Calculations on Ag2 Cs3 F9 Na1 (space group P3̄m1, trigonal) with r2SCAN yield a distance to the next valence band of its spin of 0.20 eV.
With r2SCAN, we obtain for B4 Mn1 W3 (space group Pmm2, orthorhombic) a formation energy of -0.40 eV per atom.